First-principles data

Compound & Symmetry & System & Functional & Remark & Result \\
\hline
zirconium disilicide (ZrSi₂) & Fddd & (001) face, 4.5 Å film & PBE & doubtful & average DOS within approximately ±0.2 eV of the Fermi level 0.798 states/eV per atom \\
HfZr₃C₃N & R3m & point defect Na_Hf, 1 in 4 & PET-OMat-S (machine-learned potential) & - & ΔE_sub 4.92 eV \\
ordered BiSbSe₀.₂₅S₁.₂₅Te₁.₅ & Pm & - & PBE+D3(BJ) & - & hole effective mass m_h* harmonically averaged over directions 0.226 m_e; ΔH_mix relative to Bi₂Sb₂S₃Te₃ (R3m) and Bi₂Sb₂Se₃Te₃ (R3m) 2.956 meV per atom \\
bixbyite indium sesquioxide & Ia-3 & neutral point defect Va_In (site 2 of 2), 40-atom cell & PBE & - & total magnetization of the cell 2.997 Bohr magnetons; maximum spin magnetic moment on a single atom 0.265 Bohr magnetons \\